Calculated properties

crystal; symmetry; method; result
K3LuSi3O9; Pmn21; r²SCAN; "mean K Bader volume 20.4 Å³; mean Lu Bader volume 11.8 Å³; mean Si Bader volume 2.8 Å³; mean O Bader volume 17.7 Å³"
tetragonal BaNbAs; #129; r²SCAN+rVV10; "mean Ba Bader volume 42.3 Å³; mean Nb Bader volume 17.8 Å³; mean As Bader volume 30.2 Å³"
triclinic CsSbH2Br8; #2; r²SCAN+rVV10; "mean Cs Bader volume 40.0 Å³; mean Sb Bader volume 15.0 Å³; mean H Bader volume 4.8 Å³; mean Br Bader volume 38.0 Å³"
tetragonal BaAu2SiTe4; #121; r²SCAN+rVV10; "mean Ba Bader volume 28.3 Å³; mean Au Bader volume 29.1 Å³; mean Si Bader volume 15.8 Å³; mean Te Bader volume 36.2 Å³"
CuAu5Ga2; Pbam; r²SCAN; "mean Cu Bader volume 12.0 Å³; mean Au Bader volume 19.5 Å³; mean Ga Bader volume 12.9 Å³"
triclinic Ca4Nb2O9; #1; r²SCAN; "mean Ca Bader volume 11.7 Å³; mean Nb Bader volume 9.1 Å³; mean O Bader volume 14.2 Å³"
monoclinic C15H12ClN5O; #4; r²SCAN+rVV10; "mean C Bader volume 10.0 Å³; mean H Bader volume 6.1 Å³; mean O Bader volume 16.4 Å³; mean N Bader volume 13.2 Å³; mean Cl Bader volume 29.9 Å³"
CsRb2MoCl6; Pmmn; r²SCAN+U+rVV10; "mean Cs Bader volume 37.4 Å³; mean Rb Bader volume 28.2 Å³; mean Mo Bader volume 13.9 Å³; mean Cl Bader volume 32.4 Å³"
MgCoCm2O6; P21/c; r²SCAN+U; "mean Mg Bader volume 4.3 Å³; mean Co Bader volume 6.5 Å³; mean Bader volume per curium atom 16.0 Å³; mean O Bader volume 11.5 Å³"
rhombohedral calcium fluorotitanate; #148; r²SCAN; "mean Ca Bader volume 12.0 Å³; mean Ti Bader volume 6.5 Å³; mean F Bader volume 16.9 Å³"
SrCe3Ti4O12; Pm; r²SCAN+U; "mean Sr Bader volume 15.5 Å³; mean Ce Bader volume 17.0 Å³; mean Ti Bader volume 7.4 Å³; mean O Bader volume 12.5 Å³"
tetragonal Y2Ru5InB2; #127; r²SCAN; "mean Y Bader volume 13.2 Å³; mean Ru Bader volume 17.5 Å³; mean In Bader volume 16.9 Å³; mean B Bader volume 8.2 Å³"
orthorhombic Sr3Sn5; #63; r²SCAN; "mean Sr Bader volume 21.4 Å³; mean Sn Bader volume 38.0 Å³"
tetragonal Ta6VPd; #139; r²SCAN; "mean Ta Bader volume 17.3 Å³; mean V Bader volume 13.0 Å³; mean Pd Bader volume 19.7 Å³"
BaIrAl6; P4/mmm; r²SCAN; "mean Ba Bader volume 25.8 Å³; mean Ir Bader volume 40.4 Å³; mean Al Bader volume 16.3 Å³"
monoclinic Ag2HgHF6; #7; r²SCAN; "mean Ag Bader volume 17.9 Å³; mean Hg Bader volume 21.0 Å³; mean H Bader volume 0.9 Å³; mean F Bader volume 14.7 Å³"
monoclinic Mg2CuAuSb2; #6; r²SCAN; "mean Mg Bader volume 6.5 Å³; mean Cu Bader volume 19.3 Å³; mean Au Bader volume 29.8 Å³; mean Sb Bader volume 32.7 Å³"
Na2Er2B2TeO10; P21/c; r²SCAN; "mean Na Bader volume 8.7 Å³; mean Er Bader volume 12.5 Å³; mean B Bader volume 1.5 Å³; mean Te Bader volume 8.4 Å³; mean O Bader volume 14.7 Å³"
orthorhombic Gd2GaSbO7; #74; r²SCAN; "mean Gd Bader volume 14.2 Å³; mean Ga Bader volume 7.3 Å³; mean Sb Bader volume 9.0 Å³; mean O Bader volume 13.0 Å³"
monoclinic C12H9GdN2O8; #9; r²SCAN+rVV10; "mean N Bader volume 12.3 Å³; mean H Bader volume 3.9 Å³; mean Gd Bader volume 14.2 Å³; mean C Bader volume 8.7 Å³; mean O Bader volume 17.0 Å³"
Cr2(PO4)3; R-3c; r²SCAN+U; "mean Cr Bader volume 6.5 Å³; mean P Bader volume 2.8 Å³; mean O Bader volume 15.6 Å³"
orthorhombic Cu5AuGe; #65; r²SCAN; "mean Cu Bader volume 12.2 Å³; mean Au Bader volume 20.2 Å³; mean Ge Bader volume 16.6 Å³"
monoclinic Ca2Pt2Ga3Sn; #8; r²SCAN; "mean Ca Bader volume 13.5 Å³; mean Pt Bader volume 26.1 Å³; mean Ga Bader volume 18.5 Å³; mean Sn Bader volume 24.8 Å³"
triclinic NbH10C4OS2Cl3; #1; r²SCAN+rVV10; "mean Nb Bader volume 11.3 Å³; mean H Bader volume 6.1 Å³; mean C Bader volume 9.7 Å³; mean O Bader volume 19.4 Å³; mean S Bader volume 21.7 Å³; mean Cl Bader volume 31.6 Å³"
monoclinic RbY(NH2)4; #15; r²SCAN; "mean Rb Bader volume 28.1 Å³; mean Y Bader volume 13.5 Å³; mean N Bader volume 19.5 Å³; mean H Bader volume 5.4 Å³"
monoclinic PtCu2Au8; #12; r²SCAN; "mean Pt Bader volume 17.3 Å³; mean Cu Bader volume 11.2 Å³; mean Au Bader volume 17.4 Å³"
hexagonal Sc3Rh3GeAs2; #189; r²SCAN; "mean Sc Bader volume 10.6 Å³; mean Rh Bader volume 19.2 Å³; mean Ge Bader volume 15.0 Å³; mean As Bader volume 21.2 Å³"
triclinic C19H14N2O4; #2; r²SCAN+rVV10; "mean C Bader volume 9.4 Å³; mean H Bader volume 5.5 Å³; mean O Bader volume 15.7 Å³; mean N Bader volume 14.2 Å³"
monoclinic dipotassium tetrabromozincate; #4; r²SCAN+rVV10; "mean K Bader volume 21.9 Å³; mean Zn Bader volume 13.4 Å³; mean Br Bader volume 41.6 Å³"
rhombohedral NaLi2CuF6; #146; r²SCAN; "mean Na Bader volume 7.6 Å³; mean Li Bader volume 3.0 Å³; mean Cu Bader volume 7.0 Å³; mean F Bader volume 14.1 Å³"
hexagonal CaNi3B2; #181; r²SCAN; "mean Ca Bader volume 11.3 Å³; mean Ni Bader volume 11.9 Å³; mean B Bader volume 8.6 Å³"
monoclinic Au2P3; #12; r²SCAN; "mean Au Bader volume 22.3 Å³; mean P Bader volume 17.1 Å³"